Computed values

Task: estimate the rev-vdW-DF2//r2SCAN+rVV10 result for the reaction In* + 3 F* + 3 Sn(acac)2(g) → In vacancy + In(acac)3(g) + 3 SnF(acac)(g) at a top In atom (originally bonded to 6 F) on (01-12) facet of InF3 (1.17 nm² slab cell) (remark: r2SCAN+rVV10 missed its lab check on which materials etch).
Answer: overall reaction energy per atom removed 2.24 eV

Q: What does r2SCAN+rVV10 give for the etch reaction CoCl2(s) + PEt3(g) → CoCl2(PEt3)(g) of CoCl2(s) (R-3m) (remark: another spin state is close in energy)?
A: The overall reaction energy per atom removed is 0.63 eV.

Task: estimate the RPBE//r2SCAN+rVV10 result for the reaction Hf* + 4 F* + 2 HCl(g) → Hf vacancy + HfF2Cl2(g) + 2 HF(g) at a top Hf atom (originally bonded to 6 F) on amorphous HfOF2 (1.39 nm² slab cell) (remark: r2SCAN+rVV10 missed its lab check on which materials etch; one site of one small amorphous model).
Answer: overall reaction energy per atom removed 1.19 eV

Q: What does HSE06-D3(BJ)//r2SCAN+rVV10 give for the reaction Ga* + 3 F* + 2 Sn(acac)2(g) → Ga vacancy + GaF(acac)2(g) + 2 SnF(acac)(g) at a top Ga atom (originally bonded to 3 F and 2 O) on F-terminated β-Ga2O3(010) (11.6 F/nm²) (1.37 nm² slab cell) (remark: r2SCAN+rVV10 missed its lab check on which materials etch; the surface is metastable, as it has a lower form)?
A: The overall reaction energy per atom removed is 2.83 eV.

Task: estimate the rev-vdW-DF2//r2SCAN+rVV10 result for the reaction Hf* + 4 Cl* + Hdmae(g) → Hf vacancy + HfCl3(dmae)(g) + HCl(g) (dmae = 2-dimethylaminoethoxide) at a top Hf atom (originally bonded to 4 O and 3 Cl) on m-HfO2(-111) chlorinated to 9.2 Cl per nm² (1.31 nm² slab cell) (remark: r2SCAN+rVV10 missed its lab check on which materials etch; includes the strain of a crowded layer; may include a rearrangement of the surface).
Answer: overall reaction energy per atom removed 0.31 eV

Q: What does RPBE//r2SCAN+rVV10 give for the reaction Al* + 3 F* + 3 Hhfac(g) → Al vacancy + Al(hfac)3(g) + 3 HF(g) at a top Al atom (originally bonded to 5 F) on five-coordinate site of α-AlF3(01-12) (1.92 nm² slab cell) (remark: r2SCAN+rVV10 missed its lab check on which materials etch)?
A: The overall reaction energy per atom removed is 2.78 eV.

Task: estimate the rev-vdW-DF2//r2SCAN+rVV10 result for the reaction Zn* + 2 F* + 2 pyridine(g) → Zn vacancy + ZnF2(py)2(g) (py = pyridine) at a top Zn atom (originally bonded to 4 F and 1 O) on fluorinated ZnO(10-10) in the wurtzite structure, 11.9×10¹⁴ F/cm² (1.34 nm² slab cell) (remark: not checked against measurements; the surface is metastable, as it has a lower form).
Answer: overall reaction energy per atom removed 0.34 eV

Q: What does ωB97M-V//r2SCAN+rVV10 give for the etch reaction NiCl2(s) + 2 iPrOH(g) → Ni(OiPr)2(g) + 2 HCl(g) of NiCl2(s) (R-3m) (remark: only r2SCAN+rVV10 has a lab check's verdict)?
A: The overall reaction energy per atom removed is 4.13 eV.

Q: What does r2SCAN+rVV10 give for the etch reaction CuI(s) + 2 CO(g) → CuI(CO)2(g) of bulk CuI (F-43m)?
A: The overall reaction energy per atom removed is -0.11 eV.

Task: estimate the RPBE//r2SCAN+rVV10 result for the etch reaction SnO2(s) + 4 CH3OH(g) → Sn(OCH3)4(g) + 2 H2O(g) of SnO2(s) (P42/mnm) (remark: only r2SCAN+rVV10 has a lab check's verdict).
Answer: overall reaction energy per atom removed 1.04 eV

Q: What does HSE06-D3(BJ)//r2SCAN+rVV10 give for the etch reaction ZnF2(s) + HBr(g) → ZnFBr(g) + HF(g) of ZnF2(s) (P42/mnm) (remark: only r2SCAN+rVV10 has a lab check's verdict)?
A: The overall reaction energy per atom removed is 1.66 eV.

Task: estimate the rev-vdW-DF2//r2SCAN+rVV10 result for the etch reaction MnCl2(s) + PMe3(g) → MnCl2(PMe3)(g) of MnCl2(s) (R-3m) (remark: only r2SCAN+rVV10 has a lab check's verdict).
Answer: overall reaction energy per atom removed 0.84 eV